Calculations on a freestanding (0001)-oriented film of wurtzite ZnO (P63mc, 7 cation layers thick) (2×2 cell, with 2 × (OH⁻ added on the positive face and H⁺ added on the negative face), doped with 1 In for Zn and 1 N for O per 36 Å² cell, dopants in the middle layers) with r2SCAN+rVV10 (remark: not checked against measurements) yield a solution energy (taking up bixbyite In2O3 and NH3 and giving off wurtzite ZnO and H2O) of 2.365 eV per In.